the reaction Ru(cod)(CO)3(g) + 8 O2(g) → Ru(s) + 8 CO2(g) + 3 CO(g) + 6 H2(g), cod: 1,5-cyclooctadiene / RPBE//rev-vdW-DF2 (remark: this method missed its lab check, putting depositions too far uphill) / reaction energy without zero-point or thermal corrections -28.91 eV / reaction free energy ΔG(T = 200 °C, p_i = 1 bar for each gas) -34.89 eV / reaction free energy ΔG(T = 300 °C, p_i = 1 bar for each gas) -35.91 eV / reaction free energy ΔG(T = 400 °C, p_i = 1 bar for each gas) -36.94 eV
reaction MoO2I2(g) + 2 SiH4(g) → Mo(s) + 2 SiO(g) + 4 H2(g) + 2 I(g) / rev-vdW-DF2 (remark: this method missed its lab check, putting depositions too far uphill) / reaction energy without zero-point or thermal corrections 5.44 eV / reaction free energy ΔG(T = 200 °C, p_i = 1 bar for each gas) 2.49 eV / reaction free energy ΔG(T = 300 °C, p_i = 1 bar for each gas) 1.91 eV / reaction free energy ΔG(T = 400 °C, p_i = 1 bar for each gas) 1.33 eV
the reaction Co(acac)2(g) + 2 SiH4(g) → CoSi2(s) + CH3CHCHC(CH3)O(g) + CH3CCH(g) + HCHO(g) + CO(g) + 3 H2(g) + H2O(g), acac: acetylacetonate / optB88-vdW//rev-vdW-DF2 (remark: this method missed its lab check, putting depositions too far uphill) / reaction energy without zero-point or thermal corrections 2.54 eV / reaction free energy ΔG(T = 200 °C, p_i = 1 bar for each gas) -1.26 eV / reaction free energy ΔG(T = 300 °C, p_i = 1 bar for each gas) -1.99 eV / reaction free energy ΔG(T = 400 °C, p_i = 1 bar for each gas) -2.73 eV
reaction Ni(iPr-amd)2(g) + SiH2Cl2(g) → NiSi(s) + 2 CH3CH(CH3)NCCH2(g) + 2 CH3CN(g) + C2H2(g) + 4 H2(g) + 2 HCl(g), iPr-amd: N,N'-diisopropylacetamidinate / rev-vdW-DF2 (remark: this method missed its lab check, putting depositions too far uphill) / reaction energy without zero-point or thermal corrections 9.02 eV / reaction free energy ΔG(T = 200 °C, p_i = 1 bar for each gas) 1.19 eV / reaction free energy ΔG(T = 300 °C, p_i = 1 bar for each gas) -0.16 eV / reaction free energy ΔG(T = 400 °C, p_i = 1 bar for each gas) -1.52 eV
reaction Ir(C2H4)2Cp(g) + AlI3(g) + 1/2 H2(g) → IrAl(s) + CpH(g) + 2 C2H4(g) + 3/2 I2(g) / rev-vdW-DF2 (remark: this method missed its lab check, putting depositions too far uphill) / reaction energy without zero-point or thermal corrections 0.81 eV / reaction free energy ΔG(T = 200 °C, p_i = 1 bar for each gas) -0.63 eV / reaction free energy ΔG(T = 300 °C, p_i = 1 bar for each gas) -0.92 eV / reaction free energy ΔG(T = 400 °C, p_i = 1 bar for each gas) -1.20 eV
reaction 6 AlH3(N(CH3)3)(g) + RhF6(g) → Rh(s) + 6 AlF(g) + 6 N(CH3)3(g) + 9 H2(g) / RPBE//rev-vdW-DF2 (remark: this method missed its lab check, putting depositions too far uphill) / reaction energy without zero-point or thermal corrections -8.24 eV / reaction free energy ΔG(T = 200 °C, p_i = 1 bar for each gas) -17.82 eV / reaction free energy ΔG(T = 300 °C, p_i = 1 bar for each gas) -19.67 eV / reaction free energy ΔG(T = 400 °C, p_i = 1 bar for each gas) -21.53 eV
reaction Ir(C2H4)2Cp(g) + 49/4 O2(g) → Ir(s) + 9 CO2(g) + 13/2 H2O(g) / optB88-vdW//rev-vdW-DF2 (remark: this method missed its lab check, putting depositions too far uphill) / reaction energy without zero-point or thermal corrections -52.34 eV / reaction free energy ΔG(T = 200 °C, p_i = 1 bar for each gas) -53.20 eV / reaction free energy ΔG(T = 300 °C, p_i = 1 bar for each gas) -53.46 eV / reaction free energy ΔG(T = 400 °C, p_i = 1 bar for each gas) -53.72 eV
reaction Nb(N(CH3)2)5(g) + 2 SiH4(g) → NbSi2(s) + 5 HCN(g) + 13/2 H2(g) + 5 CH4(g) / RPBE//rev-vdW-DF2 (remark: this method missed its lab check, putting depositions too far uphill) / reaction energy without zero-point or thermal corrections 2.55 eV / reaction free energy ΔG(T = 200 °C, p_i = 1 bar for each gas) -7.78 eV / reaction free energy ΔG(T = 300 °C, p_i = 1 bar for each gas) -9.64 eV / reaction free energy ΔG(T = 400 °C, p_i = 1 bar for each gas) -11.50 eV
reaction Cu(hfac)(vtms)(g) + 3 [Al(CH3)2Cl]2(g) → CuAl2(s) + Al(hfac)(CH3)2(g) + 3 Al(CH3)Cl2(g) + vtms(g) + 7/3 CH3CCH(g) + 35/6 H2(g), hfac: hexafluoroacetylacetonate, vtms: vinyltrimethylsilane, SiC5H12 / r2SCAN+rVV10//rev-vdW-DF2 (remark: this method missed its lab check, putting depositions too far uphill) / reaction energy without zero-point or thermal corrections 9.64 eV / reaction free energy ΔG(T = 200 °C, p_i = 1 bar for each gas) 2.62 eV / reaction free energy ΔG(T = 300 °C, p_i = 1 bar for each gas) 1.41 eV / reaction free energy ΔG(T = 400 °C, p_i = 1 bar for each gas) 0.20 eV
reaction Ta((CH3)3CN)(N(CH3)2)3(g) + 3 Al(CH3)3(g) → Al3Ta(s) + CH3C(CH2)CH3(g) + 3 CH3NCH2(g) + 5/4 C2H4(g) + HCN(g) + 3/2 H2(g) + 11/2 CH4(g) / rev-vdW-DF2 (remark: this method missed its lab check, putting depositions too far uphill) / reaction energy without zero-point or thermal corrections 3.72 eV / reaction free energy ΔG(T = 200 °C, p_i = 1 bar for each gas) -2.16 eV / reaction free energy ΔG(T = 300 °C, p_i = 1 bar for each gas) -3.25 eV / reaction free energy ΔG(T = 400 °C, p_i = 1 bar for each gas) -4.33 eV
reaction 3 Al(C2H5)3(g) + RhF6(g) → RhAl(s) + 2 AlF3(g) + 9 C2H4(g) + 9/2 H2(g) / rev-vdW-DF2 (remark: this method missed its lab check, putting depositions too far uphill) / reaction energy without zero-point or thermal corrections -8.90 eV / reaction free energy ΔG(T = 200 °C, p_i = 1 bar for each gas) -17.38 eV / reaction free energy ΔG(T = 300 °C, p_i = 1 bar for each gas) -18.87 eV / reaction free energy ΔG(T = 400 °C, p_i = 1 bar for each gas) -20.35 eV
reaction Ti(C6H6)2(g) + 3/2 [Al(N(CH3)2)3]2(g) → Al3Ti(s) + 2 C6H6(g) + 9 CH3NCH2(g) + 9/2 H2(g) / r2SCAN+rVV10//rev-vdW-DF2 (remark: this method missed its lab check, putting depositions too far uphill) / reaction energy without zero-point or thermal corrections 15.88 eV / reaction free energy ΔG(T = 200 °C, p_i = 1 bar for each gas) 4.61 eV / reaction free energy ΔG(T = 300 °C, p_i = 1 bar for each gas) 2.61 eV / reaction free energy ΔG(T = 400 °C, p_i = 1 bar for each gas) 0.61 eV
reaction 2 Co(tmeda)Cl2(g) + SiHCl3(g) + 3 H2(g) → Co2Si(s) + 2 tmeda(g) + 7 HCl(g), tmeda: tetramethylethylenediamine / RPBE//rev-vdW-DF2 (remark: this method missed its lab check, putting depositions too far uphill) / reaction energy without zero-point or thermal corrections 1.93 eV / reaction free energy ΔG(T = 200 °C, p_i = 1 bar for each gas) -0.27 eV / reaction free energy ΔG(T = 300 °C, p_i = 1 bar for each gas) -0.69 eV / reaction free energy ΔG(T = 400 °C, p_i = 1 bar for each gas) -1.11 eV
reaction Ni(dmap)2(g) + 4 SiH2I2(g) → NiSi2(s) + 2 CH3N(CH3)CH2C(CH3)O(g) + 2 SiI4(g) + 5 H2(g), dmap: 1-dimethylamino-2-propoxide / r2SCAN+rVV10//rev-vdW-DF2 (remark: this method missed its lab check, putting depositions too far uphill) / reaction energy without zero-point or thermal corrections 0.07 eV / reaction free energy ΔG(T = 200 °C, p_i = 1 bar for each gas) -2.88 eV / reaction free energy ΔG(T = 300 °C, p_i = 1 bar for each gas) -3.40 eV / reaction free energy ΔG(T = 400 °C, p_i = 1 bar for each gas) -3.93 eV
reaction 2 Ni(Me-amd)2(g) + SiH2Cl2(g) → Ni2Si(s) + 3 HMe-amd(g) + CH3NCCH2(g) + HCN(g) + 2 HCl(g), HMe-amd: N,N'-dimethylacetamidine, Me-amd: N,N'-dimethylacetamidinate / optB88-vdW//rev-vdW-DF2 (remark: this method missed its lab check, putting depositions too far uphill) / reaction energy without zero-point or thermal corrections 1.23 eV / reaction free energy ΔG(T = 200 °C, p_i = 1 bar for each gas) -1.81 eV / reaction free energy ΔG(T = 300 °C, p_i = 1 bar for each gas) -2.41 eV / reaction free energy ΔG(T = 400 °C, p_i = 1 bar for each gas) -3.00 eV
reaction Co(iPr-amd)2(g) + Al(C2H5)3(g) → CoAl(s) + 2 CH3CN(g) + 8 C2H4(g) + 2 HCN(g) + 9/2 H2(g), iPr-amd: N,N'-diisopropylacetamidinate / optB88-vdW//rev-vdW-DF2 (remark: this method missed its lab check, putting depositions too far uphill) / reaction energy without zero-point or thermal corrections 11.01 eV / reaction free energy ΔG(T = 200 °C, p_i = 1 bar for each gas) -1.07 eV / reaction free energy ΔG(T = 300 °C, p_i = 1 bar for each gas) -3.21 eV / reaction free energy ΔG(T = 400 °C, p_i = 1 bar for each gas) -5.33 eV
reaction 3 RhF6(g) + 17/4 Si2H6(g) → Rh3Si4(s) + 9/2 SiF4(g) + 51/4 H2(g) / rev-vdW-DF2 (remark: this method missed its lab check, putting depositions too far uphill) / reaction energy without zero-point or thermal corrections -51.17 eV / reaction free energy ΔG(T = 200 °C, p_i = 1 bar for each gas) -56.23 eV / reaction free energy ΔG(T = 300 °C, p_i = 1 bar for each gas) -57.19 eV / reaction free energy ΔG(T = 400 °C, p_i = 1 bar for each gas) -58.17 eV